PBEsol run on monoclinic Cd2ZnO3 (Cc), pressure: 2.5 GPa finished: mean atomic volume = 14.2 Å3/atom
PBEsol run on rhombohedral Sn2Si3 (R3m) finished: mean atomic volume = 25.5 Å3/atom
optPBE-vdW run on hexagonal Ta2Zr3VN6 (P-6m2) finished: mean atomic volume = 11.2 Å3/atom
LDA run on rhombohedral SrIrZn2 (R3m) finished: mean atomic volume = 20.9 Å3/atom
MACE-MPA-0+D3(BJ) (machine-learned potential) run on monoclinic Bi4SOSe2Cl4 (Cm) (remark: doubtful: it relaxed to a cell whose proportions differ from the given one's by over 8%) finished: mean atomic volume = 27.0 Å3/atom
r2SCAN run on trigonal BaYZn2Ge2 (P-3m1) finished: mean atomic volume = 23.6 Å3/atom
r2SCAN+SOC run on monoclinic Ir2Hg5 (C2/m) finished: mean atomic volume = 22.1 Å3/atom
rev-vdW-DF2 run on trigonal tellurium disulfide (P-3m1), (0001) biaxial strain, ε = -3% finished: mean atomic volume = 23.6 Å3/atom